Calculated properties

r²SCAN predicts that wurtzite GaN alloyed with Mg and Si at 16.7% and 16.7% of the cation sites, respectively ((0001) film at +2% biaxial strain, one quasi-random Ga32Mg8Si8N48 cell, uniform polarization reversal through the layered hexagonal structure) (remark: the same calculation in r2SCAN+rVV10 missed its lab check; real films switch at far lower fields) has a homogeneous-switching coercive field from the path's steepest slope, forward of 35.7 MV/cm and an Ec,int from the path's maximum slope, backward direction of 36.2 MV/cm.
r2SCAN+rVV10 predicts that wurtzite AlN with Zn on 16.7% of the cation sites and Ge on 16.7% of the cation sites (stress-free, one quasi-random Al32Zn8Ge8N48 cell, uniform polarization reversal through the layered hexagonal structure) (remark: this method missed its lab check; real films switch at far lower fields) has a homogeneous-switching coercive field from the path's steepest slope, forward of 39.4 MV/cm and an Ec,int from the path's maximum slope, backward direction of 38.5 MV/cm.
r²SCAN predicts that wurtzite AlN alloyed with Sr and Zr at 4.17% and 4.17% of the cation sites, respectively (stress-free, one quasi-random Al44Sr2Zr2N48 cell, uniform polarization reversal through the layered hexagonal structure) (remark: the same calculation in r2SCAN+rVV10 missed its lab check; real films switch at far lower fields) has a homogeneous-switching coercive field from the path's steepest slope, forward of 30.4 MV/cm and an Ec,int from the path's maximum slope, backward direction of 29.8 MV/cm.
r²SCAN predicts that wurtzite ZnS doped with 8.33% Mg on the cation sites (stress-free, one quasi-random Zn44Mg4S48 cell, uniform polarization reversal through the layered hexagonal structure) (remark: the same calculation in r2SCAN+rVV10 missed its lab check; real films switch at far lower fields) has a homogeneous-switching coercive field from the path's steepest slope, forward of 29.1 MV/cm and an Ec,int from the path's maximum slope, backward direction of 29.2 MV/cm.
r2SCAN+rVV10 predicts that the polar Pca2₁ phase of ZrO2 with 6.25 cat.% Ga and compensating vacancies on 1.56% of O sites ((001) film at +3% biaxial strain, one quasi-random Zr30Ga2O63 cell, uniform polarization reversal with oxygen crossing the cation planes, through Pbcm) (remark: this method missed its lab check; the polar phase is strongly distorted; real films switch at far lower fields) has a homogeneous-switching coercive field from the path's steepest slope, forward of 16.6 MV/cm and an Ec,int from the path's maximum slope, backward direction of 15.1 MV/cm.
GGA-PBEsol gives polar orthorhombic (Pca21) ZrO2 with Al on 6.25% of the cation sites and W on 3.12% of the cation sites (stress-free, one quasi-random Zr29Al2WO64 cell, uniform polarization reversal with the polar and spacer layers swapping roles) (remark: the same calculation in r2SCAN+rVV10 missed its lab check; real films switch at far lower fields) a homogeneous-switching coercive field from the path's steepest slope, forward of 5.6 MV/cm and an Ec,int from the path's maximum slope, backward direction of 5.3 MV/cm.
r²SCAN predicts that polar Pca2₁ ZrO2 with cation-site fractions of 9.38% La and 9.38% V (stress-free, one quasi-random Zr26La3V3O64 cell, uniform polarization reversal with the polar and spacer layers swapping roles) (remark: the same calculation in r2SCAN+rVV10 missed its lab check; the polar phase is strongly distorted; real films switch at far lower fields) has a homogeneous-switching coercive field from the path's steepest slope, forward of 4.6 MV/cm and an Ec,int from the path's maximum slope, backward direction of 7.2 MV/cm.
r2SCAN+rVV10 predicts that polar orthorhombic (Pca21) Hf0.5Zr0.5O2 with Ti on 12.5% of the cation sites ((001) film at 0% biaxial strain, one quasi-random Hf14Zr14Ti4O64 cell, uniform polarization reversal with oxygen crossing the cation planes, through Pbcm) (remark: this method missed its lab check; real films switch at far lower fields) has a homogeneous-switching coercive field from the path's steepest slope, forward of 13.6 MV/cm and an Ec,int from the path's maximum slope, backward direction of 13.7 MV/cm.